DFT-PBEsol gives the point defect Zn(Fe) in L12 Fe3Ga [No. 221] (1 of 24 replaced) a unit cell dimension a of 3.603 Å, a doped-site bond distance d_avg, averaged over the 12 nearest neighbours of 2.572 Å and an atomic volume change ΔΩ/Ω_0 of 0.405 %.
hybrid DFT (HSE06) gives trigonal Ca2PbBr6 [No. 162] a unit cell dimension a of 7.397 Å, a lattice constant c of 6.585 Å, a crystal density of 4.081 g/cm³, a mean distance to the closest neighbouring atom of 2.923 Å and a separation of the closest pair of atoms of 2.905 Å.
DFT-PBEsol gives the point defect Ir(Pt) in L10 PtMn (1 of 16 replaced) (remark: doubtful: the run may have ended in a false, metastable or unconverged electronic or spin state) a unit cell dimension a of 2.739 Å, a lattice constant c of 3.684 Å, a doped-site bond distance d_avg, averaged over the 12 nearest neighbours of 2.678 Å and an atomic volume change ΔΩ/Ω_0 of -0.495 %.
DFT (r2SCAN) gives trigonal Zr5Te6 [No. 164] a unit cell dimension a of 11.82 Å and a lattice constant c of 7.150 Å.
DFT (r2SCAN) gives trigonal Nb2C [No. 164] a unit cell dimension a of 3.132 Å and a lattice constant c of 4.984 Å. When Nb2C (P-3m1) is measured, a = 3.128, c = 4.974 Å (Mo2C type, pseudohexagonal).
DFT (r2SCAN) gives tetragonal Zn3S2Se [No. 119] a unit cell dimension a of 3.877 Å and a lattice constant c of 16.43 Å.
DFT (r2SCAN) predicts that the point defect Au(Co) (site 2 of 2) in orthorhombic Co2Si [No. 62] (1 of 16 replaced) has a unit cell dimension a of 4.914 Å, a unit cell dimension b of 3.732 Å, a lattice constant c of 7.071 Å, a doped-site bond distance d_avg, averaged over the 13 nearest neighbours of 2.612 Å and an atomic volume change ΔΩ/Ω_0 of 3.539 %.
DFT (r2SCAN) gives trigonal Cd3Zn5O8 [No. 156] a unit cell dimension a of 3.338 Å and a lattice constant c of 22.14 Å.
DFT (r2SCAN) gives tetragonal MgNbPt2 [No. 123] a unit cell dimension a of 2.879 Å and a lattice constant c of 7.637 Å.
DFT (r2SCAN) gives the point defect Mo(Ti) in cubic Ba2TiFeO6 [No. 225] (1 of 4 replaced) a unit cell dimension a of 7.992 Å, a doped-site bond distance d_avg, averaged over the 6 nearest neighbours of 1.917 Å and an atomic volume change ΔΩ/Ω_0 of 1.877 %.
r²SCAN+rVV10 predicts that the point defect Ag(Cu) in orthorhombic CuSiO3 [No. 51] (1 of 8 replaced) (remark: not the ground state; doubtful) has a unit cell dimension a of 8.650 Å.
hybrid DFT (HSE06) predicts that the point defect Cl(O) (site 1 of 7) in triclinic Y3TaO7 [No. 2] (1 of 28 replaced) has a unit cell dimension a of 6.316 Å, a unit cell dimension b of 6.544 Å, a lattice constant c of 7.559 Å, a mean nearest-neighbor distance d_NN of the dopant site of 2.513 Å and an atomic volume change ΔΩ/Ω_0 of 2.080 %.